First-principles data

| crystal | system | functional | remark | result |
|---|---|---|---|---|
| bilayer-stepped 4H-SiC(0001), otherwise H-saturated | reaction PH3(g) → PH2* + H* (dissociative adsorption; PH2 goes to the Si atom and H to the C atom) at an atom of a step's edge and the lower terrace's nearest (bare C and bare Si), surface cell area 2.62 nm² | r2SCAN+rVV10 | this method missed its lab check on barriers | ΔE‡ (from the adsorbed state) 0.11 eV; relative energy of the transition state (zero = separated reactants) -1.33 eV; Ea,rev 2.20 eV |
| amorphous Si2N2O with 1.7 NH2, 3.4 OH and 3.4 NH per nm² | reaction N-H* + Ru(EtCp)2 → N-Ru(EtCp)* + EtCpH (Ru(EtCp)2 = bis(ethylcyclopentadienyl)ruthenium), 1.18 nm² cell | HSE06-D3(BJ)//r2SCAN+rVV10 | r2SCAN+rVV10 missed its lab check on barriers; its edge-sharing tetrahedra may be unusually reactive; one patch of a glass that a learned potential made; the slab has a lower form | barrier height measured from the adsorbed state 2.45 eV; ΔETS (vs. separated reactants) 1.40 eV |
| clean Ru(0001) | reaction [C2H3O2]* + Hf(NO3)4 → NO3* + [C2H3O2]Hf(NO3)3* at a full inhibitor layer of acetic acid (bound by AcOH → C2H3O2* + ½ H2; 7.6 per nm²), 1.57 nm² surface unit cell | r2SCAN+rVV10 | not checked against measurements; an inhibitor lifts off the surface, over an unknown barrier; an unconfirmed saddle; the adsorbed precursor is ionized, so this holds only at about one per cell | barrier height measured from the adsorbed state 0.69 eV |
| GaN(0001) with co-adsorbed H on surrounding sites | reaction NH2* + H* → NH3(g) (recombinative desorption) at two neighbouring top atoms (Ga-NH2 and Ga-H), three out of four top-layer atoms carry H, 1.05 nm² simulation cell | HSE06-D3(BJ)//r2SCAN+rVV10 | r2SCAN+rVV10 missed its lab check on barriers; the surface rearranged as it relaxed | Ea 1.69 eV; reverse activation barrier measured from the adsorbed final state 0.52 eV; energetic span of the reaction path, desorption included (largest rise from any state to a later one) 2.95 eV |
| (-111) surface of HfF4 | ligand transfer F* + Hhfac → hfac* + HF, which hands hfac to a top Hf atom (originally bonded to 6 F), surface unit cell of 1.78 nm² | HSE06-D3(BJ)//r2SCAN+rVV10 | r2SCAN+rVV10 missed its lab check on barriers | barrier height measured from the adsorbed state 0.73 eV; apparent activation barrier relative to the separated reactants -0.20 eV; reverse reaction barrier with the products still adsorbed 0.72 eV; effective barrier including desorption, defined as the largest rise from any state to a later state 0.73 eV |
| clean Cu(111) | reaction C6H4N3* + H2O → benzotriazole + OH* at a full inhibitor layer of benzotriazole (bound by benzotriazole → C6H4N3* + ½ H2; 4.7 per nm²), 1.48 nm² surface unit cell | rev-vdW-DF2//r2SCAN+rVV10 | r2SCAN+rVV10 missed its lab check on layers' densities and losses; includes a rearrangement of the surface | barrier height measured from the adsorbed state 0.07 eV |
| otherwise clean Si(001)-2×1 | reaction H* + H* → H2(g) (recombinative desorption) at the two atoms of one dimer (Si-H and Ge-H), 2.36 nm² cell | RPBE//r2SCAN+rVV10 | r2SCAN+rVV10 missed its lab check on barriers; a higher saddle may lie on the way; other bonds change too; the surface rearranged as it relaxed | Ea 1.83 eV; reverse activation barrier measured from the adsorbed final state 0.64 eV |
| amorphous CaMgSi2O6 | reaction Si-O + H2O → Si-OH + H-O of one molecule with one Si-O bond, at one 1.68 Å bond picked as typical, with the attacked Si bonded to 4 O, and the leaving O to 2 Si and 1 Ca at angles of 89° and 124° to the bond | PBE0-D3(BJ) on r2SCAN+rVV10 geometries | barely checked against measurements; a learned potential made the glass; other bonds change too; probably about 0.2 eV too low, to judge by coupled cluster on molecules; the search is unsure in glasses with a metal; includes the molecule's move from another atom, where it may react more easily | reaction barrier measured from the molecule's most stable state beside the bond 1.07 eV |
| α-cristobalite SiO2(101) with 4.9 single silanols per nm² | etch step (*O)3Si(SH) + H2O(g) → (*O)2Si(OH)(SH) + *OH (H2O breaking the Si-O back bond), 1.63 nm² cell | HSE06-D3(BJ)//r2SCAN+rVV10 with a ωB97M-V cluster correction | r2SCAN+rVV10 missed its lab check on barriers | barrier height ΔE‡ above the adsorbed pre-reaction complex 1.88 eV; transition state energy ETS referenced to the free reactants 1.32 eV; Ea,rev 0.35 eV |
| H-capped silicon (100)-(2×1) surface, one H on each atom of the dimers | reaction Mo(cht)(CO)3 → Mo(cht)(CO)2* + CO (Mo(cht)(CO)3 = tricarbonyl(cycloheptatriene)molybdenum), 1.18 nm² surface unit cell | ωB97M-V//r2SCAN+rVV10 | r2SCAN+rVV10 missed its lab check on barriers | barrier height measured from the adsorbed state 1.66 eV; ΔETS (vs. separated reactants) 1.00 eV |
| bare W(110) | reaction C2H3O2* → CH3* + CO2 at a full inhibitor layer of acetic acid (bound by AcOH → C2H3O2* + ½ H2; 7.4 per nm²), 1.48 nm² cell | RPBE//r2SCAN+rVV10 | r2SCAN+rVV10 missed its lab check on layers' densities and losses; a higher saddle may lie on the way | Ea 3.61 eV |
| β-Si3N4(0001) bearing 6.0 NH2 groups and 6.0 NH groups per nm² | reaction Ru(dmbd)(CO)3 → Ru(dmbd)(CO)2* + CO (neutral ligand's displacement; dmbd = 2,3-dimethylbutadiene), surface cell area 1.50 nm² | ωB97M-V//r2SCAN+rVV10 | not checked against measurements | ΔE‡ (from the adsorbed state) 1.73 eV; relative energy of the transition state (zero = separated reactants) 1.12 eV; Eb,rev from an intermediate state 1.07 eV; energetic span of the reaction path, desorption included (largest rise from any state to a later one) 1.73 eV |
| Si52N56H16 model of Si-rich a-SiN:H with 13% hydrogen content | reaction Si-N + H2O → Si-OH + H-N of one molecule with one Si-N bond, for one typical Si–N bond of length 1.75 Å, Si bound to 1 H and 3 N, departing N bound to 3 Si, Si–N–Si angles of 108° and 125° to this bond | r2SCAN+rVV10 | barely checked against measurements; the glass is a bond-switching model; other bonds change too; probably about 0.2 eV too low, to judge by coupled cluster on molecules; the attacked bond doesn't fully break | reaction barrier measured from the molecule's most stable state beside the bond 1.87 eV |
| bare Si0.25Ge0.75(001)-2×1 surface | reaction BH3(g) → BH2* + H* (dissociative adsorption) at the two atoms of one dimer (bare Si and bare Si), surface cell area 2.51 nm² | RPBE//r2SCAN+rVV10 | r2SCAN+rVV10 missed its lab check on barriers; one random arrangement of the alloy | ΔE‡ (from the adsorbed state) 0.09 eV; relative energy of the transition state (zero = separated reactants) -1.51 eV; Ea,rev 0.03 eV |
| clean Rh(111) | reaction C5H5* → C5H4* + H* (ligand's decomposition on a metal; following CpH → C5H5* + H), surface cell area 0.99 nm² | RPBE//r2SCAN+rVV10 | its electronic state is in doubt; r2SCAN+rVV10's magnetism here may be an artefact | Ea 1.19 eV; Ea,rev 0.45 eV |
| α-Al2O3(0001), hydroxylated, 15.3 bridging OH groups/nm² | reaction O-H* + O-HfCl3* → (O)2HfCl2* + HCl (later ligand exchange; following O-H* + HfCl4 → O-HfCl3* + HCl; the grafted Hf is bonded to one O and two OH of the surface), surface cell area 1.37 nm² | r2SCAN+rVV10 | this method missed its lab check on barriers; a lower path may exist | Ea 1.77 eV; Eb,rev from an intermediate state 0.82 eV; energetic span of the reaction path, desorption included (largest rise from any state to a later one) 2.18 eV |
| clean Si(001)-2×1 with a single Ga atom at the nearest non-bonded equivalent surface site | reaction GeH4(g) → GeH3* + H* (dissociative adsorption) at the two atoms of one dimer (bare Si and bare Si), surface cell area 2.36 nm² | r2SCAN+rVV10 | this method missed its lab check on barriers | ΔE‡ (from the adsorbed state) 0.39 eV; relative energy of the transition state (zero = separated reactants) -0.04 eV; Ea,rev 2.37 eV; overall energy barrier (largest rise from any state to a later one) 0.39 eV |
| non-crystalline Ta2O5 with 4.7 surface OH groups per square nanometer | reaction O-H* + HfCp2Cl2 → O-Hf(C5H5)Cl2* + CpH (HfCp2Cl2 = dichlorobis(cyclopentadienyl)hafnium), 1.27 nm² surface unit cell | HSE06-D3(BJ)//r2SCAN+rVV10 | r2SCAN+rVV10 missed its lab check on barriers; one patch of a glass that a learned potential made; the slab has a lower form | barrier height measured from the adsorbed state 1.22 eV; ΔETS (vs. separated reactants) -0.52 eV |
| OH-terminated a-WO3 (4.1 OH/nm²) as a model for tungsten native oxide | reaction O-H* + HfCpCl3 → O-HfCl3* + CpH (HfCpCl3 = trichloro(cyclopentadienyl)hafnium), 1.46 nm² surface unit cell | HSE06-D3(BJ)//r2SCAN+rVV10 | r2SCAN+rVV10 missed its lab check on barriers; one patch of a glass that a learned potential made | barrier height measured from the adsorbed state 1.02 eV; ΔETS (vs. separated reactants) -0.31 eV |
| hydroxylated (111) surface of bixbyite-type In2O3, bearing 3.4 bridging OH groups per square nanometre | reaction O-H* + ZnCl2 → O-ZnCl* + HCl (first ligand exchange), surface cell area 1.78 nm² | rev-vdW-DF2//r2SCAN+rVV10 | r2SCAN+rVV10 missed its lab check on barriers | ΔE‡ (from the adsorbed state) 1.80 eV; relative energy of the transition state (zero = separated reactants) -0.15 eV; Eb,rev from an intermediate state 0.36 eV; energetic span of the reaction path, desorption included (largest rise from any state to a later one) 2.01 eV |
| Cu2O(100) model of the Cu native oxide, with 5.6 bridging OH sites per nm² | reaction C5H7O2* + H2 → Hacac + H* at a full inhibitor layer of acetylacetone (enol) (bound by Hacac + OH* → C5H7O2* + H2O; 2.8 per nm²), 1.43 nm² surface unit cell | r2SCAN+rVV10 | this method missed its lab check on layers' densities and losses; a higher saddle may lie on the way | barrier height measured from the adsorbed state 1.02 eV; ΔETS (vs. separated reactants) 0.98 eV |
| H-terminated Ge(110) except at the reaction site | reaction Ge2H6(g) → Ge2H5* + H* (dissociative adsorption) at two bonded surface atoms (bare Ge and bare Ge), surface cell area 1.36 nm² | RPBE//r2SCAN+rVV10 | r2SCAN+rVV10 missed its lab check on barriers | ΔE‡ (from the adsorbed state) 0.76 eV; relative energy of the transition state (zero = separated reactants) 0.97 eV; Ea,rev 1.79 eV; overall energy barrier (largest rise from any state to a later one) 0.97 eV |
| (001) surface of SnF4 | ligand transfer F* + SiCl2(CH3)2 → Cl* + SiFCl(CH3)2, which hands Cl to a top Sn atom (originally bonded to 6 F), surface unit cell of 1.65 nm² | rev-vdW-DF2//r2SCAN+rVV10 | r2SCAN+rVV10 missed its lab check on barriers; a higher saddle may lie on the way | barrier height measured from the adsorbed state 0.90 eV; apparent activation barrier relative to the separated reactants 0.36 eV; reverse reaction barrier with the products still adsorbed 1.47 eV; effective barrier including desorption, defined as the largest rise from any state to a later state 0.90 eV |
| clean (100) surface of TiN | reaction [C2H6N]* + Mo(C6H6)2 → [C2H6N]Mo(C6H6)* + C6H6 at a full inhibitor layer of bis(dimethylamino)dimethylsilane (bound by SiMe2(NMe2)2 → SiC4H12N* + C2H6N*; 1.1 per nm²), 1.78 nm² surface unit cell | r2SCAN+rVV10 | not checked against measurements; from a constrained structure, not a true saddle; its electronic state is in doubt; the true top may be higher | barrier height measured from the adsorbed state 2.09 eV |